Computed values

Compound  Space group  Case  Method  dNN(Au–O) at q = -3 [Å]  Au dopant offset from the lattice site at q = -3 [Å]
monoclinic ZrO2  P21/c  Au on Zr's site  HSE06  1.98  1.22